Task: estimate the r2SCAN meta-GGA result for a pair made of a vacancy on the oxygen sublattice and a silicon-on-hafnium antisite in zircon-type HfSiO4 (charge +2, Cs symmetry, atom: the defect's Si, with 6 O and 1 Si as neighbours).
Answer: single-atom spring constant k_max along the stiffest direction with all other atoms clamped 21.3 eV/Å², self-force constant along the middle principal axis with the rest of the lattice frozen 17.6 eV/Å² and on-site force constant along the softest direction (all other atoms fixed) 17.1 eV/Å²